r²SCAN+U gives Ca1 O8 Ti4 in P-1 a gap slope with pressure of -34.7 meV/GPa, a calculated gap slope with log volume of 2.79 eV, a calculated least direct gap slope with log volume of 2.41 eV, a log moment slope with log volume of 0.23 and a hydrostatic bulk modulus of 80.6 GPa.